Simulation summary

Q: What does r2SCAN+rVV10 give for AgC4N3 (Ima2) (remark: doubtful: it includes the strain energy of another functional's geometry)?
A: The enthalpy of formation is 0.46 eV/atom.

Q: What does r2SCAN+SOC give for In$_3$MgBa$_2$ (Cm)?
A: The density of states N(E) averaged over approximately E$_F$ ± 0.2 eV is 0.485 states/eV per atom.

Task: estimate the rVV10 result for BaCu2Sn2 (C2/m) (remark: doubtful: it includes the strain energy of another functional's geometry).
Answer: enthalpy of formation -0.35 eV/atom

Task: estimate the PET-OMat-S (machine-learned potential) result for SnIn$_2$Hf (I-4m2) (remark: without LO-TO splitting).
Answer: top zone-centre optical mode 137 cm⁻¹